Computed values

[r2SCAN] amorphous form of InGaZnO4, In atom (bonded to 6 O; 2.60 Å from the defect) at an O vacancy holding two H (charge +2; as one H on metal and a hydroxyl; the missing O was bonded to 2 Ga and 1 Zn; nearest metals Ga at 1.8 Å, Ga at 1.9 Å, Zn at 2.5 Å, Zn at 3.9 Å and Ga at 3.9 Å) (remark: not checked against measurements; a learned potential made the glass; without the cell's charged background, about 0.2 eV higher per unit of positive charge; with the core hole its sign may differ): initial-state chemical shift of the In 1s binding energy from its mean in the defect-free film = -0.24 eV, In 1s binding energy shift without final-state effects, relative to the same atom in the absence of the defect = -0.07 eV
[r2SCAN] amorphous form of In2O3, In atom (bonded to 5 O; 3.94 Å from the defect) at an O vacancy (charge +2; the missing O was bonded to 3 In; nearest metals In at 2.5 Å, In at 2.9 Å, In at 3.2 Å, In at 3.6 Å and In at 3.8 Å) (remark: not checked against measurements; a learned potential made the glass; includes a lasting rearrangement of the glass; without the cell's charged background, about 0.2 eV higher per unit of positive charge; with the core hole its sign may differ): initial-state chemical shift of the In 1s binding energy from its mean in the defect-free film = 0.11 eV, In 1s binding energy shift without final-state effects, relative to the same atom in the absence of the defect = -0.02 eV
[r2SCAN] amorphous indium gallium zinc oxide with an atomic ratio of In:Ga:Zn = 4:2:3, In atom (bonded to 6 O; 3.50 Å from the defect) at an O vacancy (charge 0; the missing O was bonded to 2 In and 1 Ga; nearest metals Ga at 1.6 Å, In at 1.8 Å, In at 1.9 Å, In at 3.1 Å and Ga at 3.3 Å) (remark: not checked against measurements; a learned potential made the glass; with the core hole its sign may differ): initial-state chemical shift of the In 1s binding energy from its mean in the defect-free film = -0.01 eV, In 1s binding energy shift without final-state effects, relative to the same atom in the absence of the defect = 0.02 eV
[r2SCAN] amorphous indium gallium zinc oxide with an atomic ratio of In:Ga:Zn = 10:1:1, In atom (bonded to 5 O; to 6 O without the defect; 3.63 Å from the defect) at interstitial H (charge -1; as H on metal; nearest metals In at 1.7 Å, In at 2.2 Å, Zn at 2.3 Å, Zn at 3.4 Å and In at 3.5 Å) (remark: not checked against measurements; a learned potential made the glass; usually not the lowest form at this charge; includes a lasting rearrangement of the glass; without the cell's charged background, about 0.2 eV higher per unit of positive charge; with the core hole its sign may differ): initial-state chemical shift of the In 1s binding energy from its mean in the defect-free film = -0.13 eV, In 1s binding energy shift without final-state effects, relative to the same atom in the absence of the defect = -0.02 eV
[r2SCAN] amorphous indium gallium zinc oxide with an atomic ratio of In:Ga:Zn = 3:1:1, In atom (bonded to 6 O; 2.89 Å from the defect) at interstitial H (charge +1; as a hydroxyl; nearest metals In at 2.4 Å, In at 2.8 Å, Zn at 2.8 Å, In at 2.8 Å and In at 2.9 Å) (remark: not checked against measurements; a learned potential made the glass; without the cell's charged background, about 0.2 eV higher per unit of positive charge; with the core hole its sign may differ): initial-state chemical shift of the In 1s binding energy from its mean in the defect-free film = 0.10 eV, In 1s binding energy shift without final-state effects, relative to the same atom in the absence of the defect = 0.18 eV
[r2SCAN] amorphous indium gallium oxide with an atomic In:Ga ratio of 3:1, In atom (bonded to 5 O; to 6 O without the defect; 2.26 Å from the defect) at an O vacancy (charge +2; the missing O was bonded to 3 In; nearest metals In at 2.3 Å, In at 2.4 Å, In at 2.5 Å, In at 2.8 Å and Ga at 3.7 Å) (remark: not checked against measurements; a learned potential made the glass; without the cell's charged background, about 0.2 eV higher per unit of positive charge; with the core hole its sign may differ): initial-state chemical shift of the In 1s binding energy from its mean in the defect-free film = 0.07 eV, In 1s binding energy shift without final-state effects, relative to the same atom in the absence of the defect = 0.18 eV
[r2SCAN] amorphous indium gallium zinc oxide with an atomic ratio of In:Ga:Zn = 5:1:6, In atom (bonded to 5 O; to 6 O without the defect; 2.13 Å from the defect) at an O vacancy (charge 0; the missing O was bonded to 4 In; nearest metals In at 1.5 Å, In at 2.1 Å, In at 2.2 Å, In at 2.6 Å and Zn at 3.7 Å) (remark: not checked against measurements; a learned potential made the glass; with the core hole its sign may differ): initial-state chemical shift of the In 1s binding energy from its mean in the defect-free film = 0.60 eV, In 1s binding energy shift without final-state effects, relative to the same atom in the absence of the defect = 0.44 eV
[r2SCAN] amorphous indium zinc oxide with an atomic In:Zn ratio of 1:1, In atom (bonded to 5 O; 3.91 Å from the defect) at an O vacancy (charge 0; the missing O was bonded to 1 In and 3 Zn; nearest metals In at 1.5 Å, Zn at 1.7 Å, Zn at 2.4 Å, Zn at 2.4 Å and In at 3.4 Å) (remark: not checked against measurements; a learned potential made the glass; with the core hole its sign may differ): initial-state chemical shift of the In 1s binding energy from its mean in the defect-free film = -0.24 eV, In 1s binding energy shift without final-state effects, relative to the same atom in the absence of the defect = 0.00 eV